Computed values

ωB97M-V//ωB97X-D3(BJ) run on gas-phase dissociative ionization e⁻ + iBu → Me2C=CH2 + H⁺ + 2 e⁻, parent molecule: isobutyl radical (remark: not checked against measurements) finished: thermochemical onset at 0 K = 14.71 eV
ωB97M-V//ωB97X-D3(BJ) run on gas-phase dissociative electron attachment e⁻ + RuCp(dmpd) → Ru(dmpd) + Cp⁻, dmpd: 2,4-dimethylpentadienyl (remark: not checked against measurements) finished: thermochemical onset at 0 K = 3.56 eV